1. elementary step Ni(CH3)Cl* → NiCl* + CH3* on NiAl(110) with mixed Al/Ni termination: harmonic transition-state theory on rev-vdW-DF2 (remark: this method missed its lab check on barriers) 200 °C forward rate constant, log10(k/s⁻¹) 6.1, 300 °C forward rate constant, log10(k/s⁻¹) 7.2, 400 °C forward rate constant, log10(k/s⁻¹) 8.0, log10(k_rev/s⁻¹) at 300 °C, per site at unit coverages 10.9
2. dissociation of adsorbed CCCHO into adsorbed CCCO and H on Ru(10-15): harmonic transition-state theory on rev-vdW-DF2 (remark: this method missed its lab check on barriers) 200 °C forward rate constant, log10(k/s⁻¹) 8.7, 300 °C forward rate constant, log10(k/s⁻¹) 9.6, 400 °C forward rate constant, log10(k/s⁻¹) 10.2, log10(k_rev/s⁻¹) at 300 °C, per site at unit coverages 6.6
3. the reaction CH3C(CH)(CH3)NH2* → CH3C(C)(CH3)NH2* + H* on Mo(110): harmonic transition-state theory on r²SCAN+rVV10//rev-vdW-DF2 (remark: the same calculation in rev-vdW-DF2 missed its lab check on barriers) 200 °C forward rate constant, log10(k/s⁻¹) 10.1, 300 °C forward rate constant, log10(k/s⁻¹) 10.6, 400 °C forward rate constant, log10(k/s⁻¹) 11.0, log10(k_rev/s⁻¹) at 300 °C, per site at unit coverages 4.4
4. dissociation of adsorbed NH2NH into adsorbed NHNH and H on Ni(111): harmonic transition-state theory on optB88-vdW//rev-vdW-DF2 (remark: the same calculation in rev-vdW-DF2 missed its lab check on barriers) 200 °C forward rate constant, log10(k/s⁻¹) 2.1, 300 °C forward rate constant, log10(k/s⁻¹) 4.1, 400 °C forward rate constant, log10(k/s⁻¹) 5.6, log10(k_rev/s⁻¹) at 300 °C, per site at unit coverages 4.3
5. SiHF2(a) → SiF2(a) + H(a) on the Si-terminated (111) face of CoSi2: harmonic transition-state theory on RPBE//rev-vdW-DF2 200 °C forward rate constant, log10(k/s⁻¹) 9.0, 300 °C forward rate constant, log10(k/s⁻¹) 9.6, 400 °C forward rate constant, log10(k/s⁻¹) 10.0, log10(k_rev/s⁻¹) at 300 °C, per site at unit coverages 8.2
6. elementary reaction chain-C6* → CCCC* + C2* on IrAl(110) (Al/Ir termination), chain-C6: a chain of bare carbon atoms: harmonic transition-state theory on optB88-vdW//rev-vdW-DF2 (remark: the same calculation in rev-vdW-DF2 missed its lab check on barriers) 200 °C forward rate constant, log10(k/s⁻¹) -1.5, 300 °C forward rate constant, log10(k/s⁻¹) 0.9, 400 °C forward rate constant, log10(k/s⁻¹) 2.6, log10(k_rev/s⁻¹) at 300 °C, per site at unit coverages 0.3
7. reaction Me-amd* → CH3NC(CH2)NCH3* + H* on Si-terminated NiSi2(111), Me-amd: N,N'-dimethylacetamidinate: harmonic transition-state theory on optB88-vdW//rev-vdW-DF2 (remark: the same calculation in rev-vdW-DF2 missed its lab check on barriers) 200 °C forward rate constant, log10(k/s⁻¹) 3.8, 300 °C forward rate constant, log10(k/s⁻¹) 5.3, 400 °C forward rate constant, log10(k/s⁻¹) 6.4, log10(k_rev/s⁻¹) at 300 °C, per site at unit coverages 6.5
8. the reaction CH3N(CH3)CH2CHN(C)CH3* → CH3N(CH2)CH2CHN(C)CH3* + H* on Al/Co-terminated CoAl(110): harmonic transition-state theory on rev-vdW-DF2 (remark: this method missed its lab check on barriers) 200 °C forward rate constant, log10(k/s⁻¹) 7.1, 300 °C forward rate constant, log10(k/s⁻¹) 8.1, 400 °C forward rate constant, log10(k/s⁻¹) 8.8, log10(k_rev/s⁻¹) at 300 °C, per site at unit coverages 3.7
9. surface reaction CH2C(O)CHCO(ads) + O(ads) → CHC(O)CHCO(ads) + OH(ads) on Co(0001): harmonic transition-state theory on rev-vdW-DF2 (remark: this method missed its lab check on barriers) log10 of the forward rate constant in s⁻¹ at 200 °C, per site at unit coverages -0.7, log10 of the forward rate constant in s⁻¹ at 300 °C, per site at unit coverages 1.7, log10 of the forward rate constant in s⁻¹ at 400 °C, per site at unit coverages 3.4, log10(k_rev/s⁻¹) at 300 °C, per site at unit coverages 6.5
10. dissociation of adsorbed CH2CHCO into adsorbed CH2CCO and H on Rh(111): harmonic transition-state theory on optB88-vdW//rev-vdW-DF2 (remark: the same calculation in rev-vdW-DF2 missed its lab check on barriers) 200 °C forward rate constant, log10(k/s⁻¹) 5.7, 300 °C forward rate constant, log10(k/s⁻¹) 7.2, 400 °C forward rate constant, log10(k/s⁻¹) 8.3, log10(k_rev/s⁻¹) at 300 °C, per site at unit coverages 7.5
11. dissociation of adsorbed Ta(NH2)(HF)F4 to adsorbed Ta(NH2)F4 and HF on N-terminated ε-TaN(10-11): harmonic transition-state theory on r²SCAN+rVV10//rev-vdW-DF2 (remark: the same calculation in rev-vdW-DF2 missed its lab check on barriers; the barrier may be far too high, as the path may not begin at the reactant's lowest pose; no saddle, as the path falls straight to the products; a reactant or product has no intact minimum) 200 °C forward rate constant, log10(k/s⁻¹) 1.8, 300 °C forward rate constant, log10(k/s⁻¹) 3.9, 400 °C forward rate constant, log10(k/s⁻¹) 5.4
12. reaction Al(N(CH3)2)Cl2* → AlCl2* + N(CH3)2* on Al/Rh-terminated RhAl(110): harmonic transition-state theory on optB88-vdW//rev-vdW-DF2 (remark: the same calculation in rev-vdW-DF2 missed its lab check on barriers) 200 °C forward rate constant, log10(k/s⁻¹) 5.1, 300 °C forward rate constant, log10(k/s⁻¹) 6.4, 400 °C forward rate constant, log10(k/s⁻¹) 7.4, log10(k_rev/s⁻¹) at 300 °C, per site at unit coverages 9.8, base-10 logarithm of the reactive sticking coefficient at 300 °C 0.0